{"compound": "Ca3Hg", "space_group": "Pnma", "method": "r²SCAN", "remark": "the magnetic order is undecided", "net moment [μB/atom]": 0.01}
{"compound": "Sc4C2S", "space_group": "R-3m, No. 166", "method": "r²SCAN", "remark": "the magnetic order is undecided", "net moment [μB/atom]": 0.05}
{"compound": "Rh2CdSi", "space_group": "P4/mmm", "method": "r²SCAN", "net moment [μB/atom]": 0.00}
{"compound": "Y3Zr2N4", "space_group": "C2/m", "method": "r²SCAN", "net moment [μB/atom]": 0.00}
{"compound": "AlGeTe3", "space_group": "R-3, No. 148", "method": "r2SCAN+rVV10", "net moment [μB/atom]": 0.00}
{"compound": "KOs2O6", "space_group": "P-1, No. 2", "method": "r²SCAN", "net moment [μB/atom]": 0.00}
{"compound": "La2Rh", "space_group": "R-3m, No. 166", "method": "r²SCAN", "remark": "the magnetic order is undecided", "net moment [μB/atom]": 0.14}
{"compound": "Hf9W4B", "space_group": "P63/mmc", "method": "PBEsol", "net moment [μB/atom]": 0.00}
{"compound": "Sc3AlO6", "space_group": "R3, No. 146", "method": "r²SCAN", "net moment [μB/atom]": 0.00}
{"compound": "TlIn2GaTe4", "space_group": "I222", "method": "r²SCAN", "net moment [μB/atom]": 0.00}
{"compound": "Pb2CrO5", "space_group": "C2/m", "method": "r2SCAN+rVV10", "net moment [μB/atom]": 0.00}
{"compound": "Gd2ZnTiO6", "space_group": "P21/c", "method": "r²SCAN", "net moment [μB/atom]": 0.00}